Calculated properties

Al4Ir5Mo (P4/mmm) by HSE12+SOC => cell volume per atom 13 Å³ per atom